Computed values

r²SCAN ΔSCF on r²SCAN+rVV10 geometries run on non-crystalline HfO2 carrying 6.7 OH per nm² of surface, surface Hf atom (bonded to 6 O, and to O of the adsorbate; 3.1 Å below the adsorbate-free surface's top heavy atom) beside reacted hexafluoroacetylacetone (enol) (split into C5HF6O2 (on Hf) and H (on O)), coverage 0.84 per nm² (remark: its lab check passed, but had no case like this; one small patch, and a learned potential made the glass; its calibration, in a metal, may not carry over; other products may be lower; less sure for a transition metal in a compound) finished: EB(Hf 4f7/2) (adsorbate-free surface E_vac = 0, calibrated to one experimental line) = 21.17 eV